Simulation summary

Si(100)-(2×1):F with one F per dimer atom, etch step (*Si)2(*SiF)SiF + HF(g) → (*Si)(*SiF)SiF2 + *SiH (HF breaking the Si-Si back bond; biaxially strained by -2%), 1.14 nm² slab model | r2SCAN+rVV10 (remark: its k-points omit Γ, so the gap may be too wide) | energy of the highest occupied state of the initial slab, referenced to vacuum -6.60 eV | LUMO level of the slab before the etch step (E$_{vac}$ = 0) -5.20 eV
appearance of Cl⁺ from gaseous GeClBr under electron impact (co-products: GeBr + 2 e⁻) | PBE0-D3(BJ)//ωB97X-D3(BJ) (remark: not checked against measurements) | thermochemical threshold E$_{th}$(0 K) 17.00 eV
gas-phase reaction CoCl2 → CoCl + Cl | a collision-limit estimate on CCSD(T)//PBE0-D3(BJ) with Lindemann falloff (remark: not checked against measurements; a large T1 diagnostic) | log₁₀ k$_{ub}$ (s⁻¹), upper bound at T = 300 °C and p(N$_2$) = 100 Pa -27.5
the Al vacancy on Lu-terminated C15 Al2Lu(100), ideal cut, lowest-energy termination | r²SCAN (remark: not checked against measurements; its lowest form is Lu vacancy plus Lu on Al's site; uses lower magnetic states in which it wasn't relaxed; this ideal face wouldn't be stable in equilibrium) | effective formation energy (stoichiometric bulk reference, 300 °C) 0.32 eV
ferroelectric LiNbO3 (R3c), Si on Li's site | r2SCAN with HSE06 band edges + a polaron self-interaction correction (remark: such peaks were too low in GaN) | emission peak energy for radiative hole capture in charge state +2 3.66 eV
B2 TiRu (Pm-3m), r2SCAN structure | LAK + Boltzmann transport with a constant mean free path (remark: the same calculation in r2SCAN missed its lab check) | ordinary low-field Hall coefficient R$_H$ at 295 K (negative for electrons) 2.46 ×10⁻¹⁰ m³/C
germanium-I, N-vacancy complex, total spin moment of 1 μB in the -2 charge state and 0 μB in the -3 charge state | DD-r2SCAN (remark: depends on the cell's size) | (2-/3-) level relative to the valence band maximum 0.61 eV | (2-/3-) level's depth below the conduction band minimum 0.10 eV
α-cristobalite SiO2(101) with 4.9 single silanols per nm², reaction Ga-O-H* + HfCl4 → Ga-O-HfCl3* + HCl (next cycle's ligand exchange; following O-H* + GaMe3 → O-GaMe2* + CH4 and then O-GaMe2* + H2O → O-GaMe(OH)* + CH4 and then O-GaMe(OH)* + H2O → O-Ga(OH)2* + CH4; the grafted Ga is bonded to one O and one OH of the surface), 1.63 nm² cell | transition-state theory on ωB97M-V//r2SCAN+rVV10 (remark: r2SCAN+rVV10 missed its lab check on barriers; the products lie above the transition state) | log10 of the surface reaction rate constant in s⁻¹, starting from the adsorbed state, at 100 °C 0.5 | log10 of the surface reaction rate constant in s⁻¹, starting from the adsorbed state, at 200 °C 3.2 | log10 of the surface reaction rate constant in s⁻¹, starting from the adsorbed state, at 300 °C 5.0 | log10 of the surface reaction rate constant in s⁻¹, starting from the adsorbed state, at 400 °C 6.2
decomposition of chemisorbed or physisorbed Ti(NH$_2$)F$_2$ to surface-bound Ti(NH$_2$)F and F on N/Ti-terminated TiN(100) | rev-vdW-DF2 (remark: this method missed its lab check) | activation barrier relative to the adsorbed reactant 1.38 eV
Al$_3$Pd$_2$ (P$\bar{3}$m1, #164), no deviation from stoichiometry | RPBE + transition-state theory with r2SCAN vibrations (remark: the same calculation in r2SCAN missed its lab check on diffusion in compounds; a lower path may exist) | activation energy for net-transport (non-tracer) diffusion of Al in the basal plane at 300 °C 1.30 eV | log10 of the mass-transport (not tracer) diffusion coefficient of Al in cm²/s at 100 °C in the basal plane -18.3 | log10 of the mass-transport (not tracer) diffusion coefficient of Al in cm²/s at 300 °C in the basal plane -12.2 | log10 of the mass-transport (not tracer) diffusion coefficient of Al in cm²/s at 400 °C in the basal plane -10.5
gas-phase dissociative electron attachment e⁻ + MePO3H2 → PO(OH)2 + CH3⁻, parent molecule: methylphosphonic acid | r2SCAN-D4//ωB97X-D3(BJ) (remark: not checked against measurements) | thermochemical threshold E$_{th}$(0 K) 3.74 eV
Os(OH)$_4$⁻(g) → Os(OH)$_3$(g) + OH⁻(g) | ωB97M-V//ωB97X-D3(BJ) (remark: not checked against measurements) | reaction energy for dissociation at 0 K 3.88 eV